We ran GGA-PBE on PdIrCo6 in Pmm2 (remark: doubtful: it includes the strain energy of another functional's geometry) and found that its energy of mixing from IrCo3 and PdCo3 in the P-6m2 structure is 18.93 meV/atom.